Within DD-PBE0 on HSE06 geometries, interstitial W in monoclinic HfO2 (P21/c) (charge -1, spin 1/2, about C1 symmetry, nucleus: Hf with 7 O at 2.07 to 2.24 Å, 2.88 Å from the atom with the most spin) (remark: hardly checked against measurements for such a metal; the isotropic part lacks core polarization) is found to have an A_iso(¹⁷⁷Hf) of -7.10 MHz and a dipolar ¹⁷⁷Hf hyperfine coupling constant T (A∥ = a_iso + 2T) of -0.67 MHz. an AbA BcB-stacked WSe2 bilayer at 0° twist (under a vertical pressure of 4 GPa, sites lettered from the bottom, anions in capitals) was studied in optB86b-vdW (remark: not checked against measurements), where its calculated energy band gap equals 1.11 eV. Within HSE06 on r²SCAN geometries, an O atom (bonded to 2 In and 2 Zn at 1.96 to 2.32 Å) in amorphous InGaZnO4 of low density (4.75 g/cm³) (defect-free, quenched sample 4) (remark: such values missed their lab check; a learned potential made the glass) is found to have an electric quadrupole coupling constant C_Q of the O-17 nucleus of -3.10 MHz. Within PBEsol ΔSCF on r²SCAN+rVV10 geometries, a C atom (in a molecule with no bond to the surface; bonded to O and Ru; C-O 1.17 Å, C-Ru 1.86 Å) of intact adsorbed tricarbonyl(1,3-cyclohexadiene)ruthenium on amorphous SiO2 with 4.1 OH per nm² (coverage 0.69 per nm²) (remark: its lab check passed, but had no case like this; one small patch, and a learned potential made the glass; the surface is metastable, as it has a lower form) is found to have a C 1s BE (vs. E_vac of the adsorbate-free surface, one-point calibration to experiment) of 292.74 eV. Within harmonic transition-state theory on rev-vdW-DF2, formation of cyclo[CH2CH2CHCHCH]* and H* from cyclo[CH2CH2CH2CHCH]* on the Ru(0001) facet (remark: this method missed its lab check on barriers) is found to have a log10 of the forward rate coefficient in s⁻¹ at 200 °C of 11.8, a log10 of the forward rate coefficient in s⁻¹ at 300 °C of 12.0, a log10 of the forward rate coefficient in s⁻¹ at 400 °C of 12.2, a log₁₀(k_−1/s⁻¹), reverse step, per site with θ = 1 for each reacting adsorbate, T = 300 °C of 7.6 and a log10 of the reaction probability per gas-surface collision at 300 °C of 0.0. Within PBE0-D3(BJ)//ωB97X-D3(BJ), the EI fragmentation pathway MoF + e⁻ → Mo⁺ + F + 2e⁻ (gas phase) (remark: not checked against measurements) is found to have a thermodynamic threshold energy at 0 K of 11.86 eV. Within RPBE ΔSCF on r²SCAN+rVV10 geometries, a C atom (bonded to 3 H and C) of intact adsorbed Si(nPr)Cl3 on adsorbate-free Mo(110) (coverage 0.89 per nm²) (remark: not checked against measurements; at best metastable, as a reacted form is lower) is found to have a core-level C 1s binding-energy shift (relative to C bonded to 3 H and C in gaseous Si(nPr)Cl3, after adding the adsorbate-free surface's work function) of -1.41 eV. A substitutional Cd atom in diamond cubic elemental silicon (Fd-3m, cubic) (charge 0, spin 1, about C3v symmetry, nucleus: Si with 3 Si at 2.33 Å and 1 Cd at 2.47 Å, 4.18 Å from the atom with the most spin) was studied in HSE06 (remark: the ground state is unsure), where its ∫(ρ↑ − ρ↓) dV over the atom's Voronoi cell equals 0.007 electrons, its site-projected net spin of s character (PAW sphere) equals -0.002 electrons and its d-orbital spin population in the atom's PAW sphere equals 0.003 electrons.